First-principles data

Q: What does r2SCAN+rVV10 give for a full inhibitor layer of thiophene (bound by thiophene → C4H3S* + ½ H2) on pristine TiN(100) (lateral cell area 1.78 nm², 3.9 molecules per square nanometre) (remark: its electronic state is in doubt; this layer may not form)?
A: The mean d_S-Ti at the adsorbate-surface interface is 2.83 Å, the mean d_C-Ti at the adsorbate-surface interface is 2.15 Å, the mean charge of a molecule's largest adsorbed fragment from Bader analysis is -0.58 e and the change in the cell's dipole moment from the uninhibited surface (positive if its positive end points outward) is -0.94 e Å.